Computed values

DFT-r2SCAN predicts that Cs₄KS₅ in Cm, No. 8 has a theoretical density of 2.89 g/cm3, an energy relative to the most stable decomposition products of 57 meV atom⁻¹ and a cohesive energy per atom of 2.90 eV per atom.
rev-vdW-DF2 predicts that 2H-MoS2 in P63/mmc has a theoretical density of 4.95 g/cm3 and an energy relative to the most stable decomposition products of -291 meV atom⁻¹. Experimentally, it has a density of 5 g/cm³ (molybdenite).
DFT-r2SCAN predicts that Al₂NbTi₂ in C2/m, No. 12 has a theoretical density of 4.89 g/cm3, an energy relative to the most stable decomposition products of 37 meV atom⁻¹, a cohesive energy per atom of 4.96 eV per atom and a density of states at the Fermi level of 0.52 per eV per atom.
r2SCAN+rVV10 gives Sc₂SiTe₅ in P2/m, No. 10 a theoretical density of 5.17 g/cm3, an energy relative to the most stable decomposition products of 52 meV atom⁻¹ and a cohesive energy per atom of 4.12 eV per atom.
DFT-r2SCAN predicts that GeNb₇ in Pm3̄, No. 200 has a theoretical density of 8.46 g/cm3, an energy relative to the most stable decomposition products of 18 meV atom⁻¹, a cohesive energy per atom of 6.29 eV per atom and a density of states at the Fermi level of 0.90 per eV per atom.
r2SCAN+U predicts that AlFeIn₂O₆ in P6̄m2, No. 187 has a theoretical density of 5.97 g/cm3.
r2SCAN+U predicts that AlFeO₆Rh₂ in Pmma, No. 51 has a theoretical density of 6.25 g/cm3 and an energy relative to the most stable decomposition products of 10 meV atom⁻¹.
DFT-r2SCAN gives AlGeMn₄Sn in I4/mmm, No. 139 a theoretical density of 6.64 g/cm3, an energy relative to the most stable decomposition products of 62 meV atom⁻¹, a cohesive energy per atom of 3.50 eV per atom and a density of states at the Fermi level of 0.38 per eV per atom.
DFT-r2SCAN gives GeTi₆ in C2/c, No. 15 a theoretical density of 5.06 g/cm3, an energy relative to the most stable decomposition products of 31 meV atom⁻¹, a cohesive energy per atom of 4.83 eV per atom and a density of states at the Fermi level of 0.76 per eV per atom.
DFT-r2SCAN gives Mg3Co3In4 in Im-3m a theoretical density of 6.09 g/cm3, an energy relative to the most stable decomposition products of 197 meV atom⁻¹, a cohesive energy per atom of 2.78 eV per atom and a density of states at the Fermi level of 0.54 per eV per atom.
r2SCAN+rVV10 predicts that BeFe(SCN)4 in P2/m has a theoretical density of 2.42 g/cm3, an energy relative to the most stable decomposition products of 364 meV atom⁻¹ and a cohesive energy per atom of 5.02 eV per atom.
DFT-r2SCAN predicts that Gd4O5 in P-3m1 has a theoretical density of 8.24 g/cm3, an energy relative to the most stable decomposition products of 35 meV atom⁻¹, a cohesive energy per atom of 6.78 eV per atom and a density of states at the Fermi level of 0.04 per eV per atom.
DFT-r2SCAN gives MgN₄Ti₂V in P2/c, No. 13 a theoretical density of 4.96 g/cm3, an energy relative to the most stable decomposition products of 9 meV atom⁻¹, a cohesive energy per atom of 5.97 eV per atom and a density of states at the Fermi level of 0.13 per eV per atom.
r2SCAN+U predicts that NiO₄Te in P2₁/c, No. 14 has a theoretical density of 6.29 g/cm3 and an energy relative to the most stable decomposition products of -55 meV atom⁻¹.
DFT-r2SCAN gives MgN₃NbO₃Zr₂ in R3, No. 146 a theoretical density of 5.35 g/cm3, an energy relative to the most stable decomposition products of 115 meV atom⁻¹ and a cohesive energy per atom of 6.56 eV per atom.
DFT-r2SCAN gives CoP₄Sr₅ in P2₁, No. 4 a theoretical density of 3.58 g/cm3, an energy relative to the most stable decomposition products of 140 meV atom⁻¹ and a cohesive energy per atom of 3.74 eV per atom.
DFT-r2SCAN predicts that CoAl2Si in I4/mmm has a theoretical density of 4.32 g/cm3, an energy relative to the most stable decomposition products of 87 meV atom⁻¹, a cohesive energy per atom of 4.41 eV per atom and a density of states at the Fermi level of 0.28 per eV per atom.
DFT-r2SCAN predicts that BrO₆ScSr in P312, No. 149 has a theoretical density of 4.14 g/cm3 and a cohesive energy per atom of 4.27 eV per atom.
DFT-r2SCAN gives In₂O₅Sn in Cc, No. 9 (nonmagnetic calculation) a theoretical density of 6.98 g/cm3 and a cohesive energy per atom of 4.59 eV per atom.
r2SCAN+rVV10 predicts that Te₃ZnZr in Pc, No. 7 has a theoretical density of 5.78 g/cm3, an energy relative to the most stable decomposition products of 40 meV atom⁻¹, a cohesive energy per atom of 3.84 eV per atom and a density of states at the Fermi level of 0.09 per eV per atom.
DFT-r2SCAN predicts that Hf₂MnN₅Ta in Cm, No. 8 has a theoretical density of 9.53 g/cm3, an energy relative to the most stable decomposition products of 42 meV atom⁻¹ and a cohesive energy per atom of 6.73 eV per atom.
r2SCAN+U predicts that AlNiO₆Ta in Pnn2, No. 34 has a theoretical density of 6.55 g/cm3 and an energy relative to the most stable decomposition products of 123 meV atom⁻¹.
r2SCAN+rVV10 predicts that S₇TiWZr in P1̄, No. 2 has a theoretical density of 4.51 g/cm3, an energy relative to the most stable decomposition products of 87 meV atom⁻¹, a cohesive energy per atom of 5.30 eV per atom and a density of states at the Fermi level of 0.13 per eV per atom.
r2SCAN+U predicts that Ga₃LaO₆ in P2₁/c, No. 14 (nonmagnetic calculation) has a theoretical density of 6.51 g/cm3.